DFT results

## native molybdenum oxide, modeled as amorphous MoO3 with 4.1 OH groups per nm², compared with amorphous SiO2 with 4.1 OH groups per nm², initial uptake of HfI4 with no inhibitor, precursor supplied at 10 Pa
transition-state theory on optB88-vdW//r2SCAN+rVV10 (no better than guessing on published processes) results
remark: r2SCAN+rVV10 missed its lab check on sticking probabilities; first steps on ideal surfaces, not a film's selectivity; one patch of a glass that a learned potential made; the reference surface relaxed to a lower form; the slab has a lower form; this approach missed its lab check on selectivity
log10(rate on oxidised Mo / rate on SiO2) at 150 °C: 0.0
log10(rate on oxidised Mo / rate on SiO2) at 250 °C: 0.0
log10(rate on oxidised Mo / rate on SiO2) at 350 °C: 0.0